First-principles data

When TiRuRhSn (space group F-43m, no. 216) is calculated with r2SCAN-L, the energy of formation is -0.56 eV per atom.
When AlInSi2S6 (space group Cm, no. 8) (uniaxial [100] strain of -1.2%) is calculated with rVV10, the energy relative to the unstrained cell is 0.474 meV/atom and the uniaxial stress, positive in tension is -0.599 GPa.
We ran GGA-PBEsol on MnRh2Ga (space group Fm-3m, no. 225) (uniaxial [001] strain of -1.5%) and found that its net moment is 1.02 μB per atom.
When wolframite-type InTaO4 is calculated with HSE06 hybrid DFT, the calculated smallest direct gap is 5.506 eV.
We ran PET-OMat-S (machine-learned potential) on Pb4ZnS3Se2 (space group I4mm, no. 107) and found that its energy of formation is -0.49 eV per atom.
We ran DFT-LDA on Ni8Al3B (space group P422) and found that its volume is 10.8 Å³ per atom.
When TiMoGe2Si2 (space group Amm2, no. 38) (uniaxial [001] strain of +1%) is calculated with DFT-LDA, the density of states within about 0.2 eV of the Fermi level is 0.434 states/eV per atom, the energy relative to the unstrained cell is 1.356 meV/atom and the uniaxial stress, positive in tension is 3.123 GPa.
When TiTe2 (space group P63/mmc) is calculated with MACE-MPA-0 (machine-learned potential) (remark: doubtful: it includes the strain energy of another functional's geometry), the energy of formation is -0.66 eV per atom. Experimentally, TiTe2 (P-3m1) has a formation enthalpy of -50.9 kcal/mol.
When ZrTiNbN3 (space group I4mm) is calculated with LAK, the density of states within about 0.4 eV of the Fermi level is 0.421 states/eV per atom.
When NaRbKSb (space group F-43m) is calculated with HSE06 hybrid DFT (remark: doubtful), the hole mass (harmonic mean over directions) is 2.043 m_e.
When Mg2C (space group Fm-3m) (+1.5% biaxial strain in the (001) plane) is calculated with HSE06 hybrid DFT, the calculated smallest direct gap is 2.103 eV, the energy relative to the unstrained cell is 5.395 meV/atom and the mean in-plane stress, positive in tension is 4.221 GPa.
We ran HSE06 hybrid DFT on Mg2Cd3S4Se (space group R3m, no. 160) (+1.5% equibiaxial strain in (10-10)) and found that its lattice constant a is 4.104 Å, its lattice constant c is 51.47 Å, its density is 3.877 g/cm³, its mean distance to the nearest neighbour is 2.523 Å, its shortest distance from S to its first shell of neighbours is 2.469 Å and its longest distance from S to its first shell of neighbours is 2.570 Å.
We ran WC on BeCdSe2 (space group P-4m2) (+0.5% biaxial strain in the (001) plane) and found that its volume is 22.1 Å³ per atom.
We ran r2SCAN meta-GGA on LaSc3N4 (space group P-6m2, no. 187) and found that its volume is 15.7 Å³ per atom.
When AuNO2F6 (space group P2/m, no. 10) is calculated with rVV10, the shear modulus (Hill average) is 6.32 GPa, the Young's modulus (Hill average) is 17.31 GPa and the Poisson's ratio (Hill average) is 0.370.
We ran r2SCAN+rVV10 on BaMnGe (space group P4/nmm, no. 129) and found that its net moment is 1.35 μB per atom.
We ran PET-OMat-S (machine-learned potential) on half-Heusler ScPdSb (space group F-43m) and found that its energy of formation is -1.01 eV per atom.
When BiSb3Te4S2 (space group Pm) is calculated with rVV10, the shear modulus (Hill average) is 19.75 GPa, the Young's modulus (Hill average) is 49.71 GPa, the highest zone-centre vibration of the computed cell is 187.0 cm⁻¹, the energy of mixing from Bi2Te2S and Sb2Te2S in the R-3m structure is 1.194 meV/atom and the Poisson's ratio (Hill average) is 0.258.
We ran GGA-PBEsol on ordered GeS0.8Se0.2 (space group C2/m, no. 12) (remark: without LO-TO splitting) and found that its top optical phonon is 224 cm⁻¹.
When orthorhombic SiSe2 (space group Ibam, no. 72) is calculated with rMS-RPBEl, the calculated smallest direct gap is 2.440 eV.
We ran MACE-MPA-0 (machine-learned potential) on CsLaSe2O8 (space group P-3m1, no. 164) (remark: without LO-TO splitting) and found that its top optical phonon is 884 cm⁻¹.
We ran r2SCAN meta-GGA on MgCd2Se2Te (space group Cmc2_1, no. 36) and found that its energy of formation is -0.91 eV per atom.
When TiRhGe (space group P-62m) is calculated with GGA-PBEsol, the density of states within about 0.2 eV of the Fermi level is 0.975 states/eV per atom, the shear modulus (Hill average) is 71.86 GPa, the Young's modulus (Hill average) is 191.8 GPa, the elastic constant C11 is 295.9 GPa, the elastic constant C12 is 140.3 GPa and the elastic constant C13 is 157.0 GPa.
We ran vdW-DF-cx on Fe5Ir (space group C2/m) and found that its density of states within about 0.2 eV of the Fermi level is 0.866 states/eV per atom, its spin polarisation near the Fermi level is 12.73 % and its largest spin moment on one atom is 2.499 μB.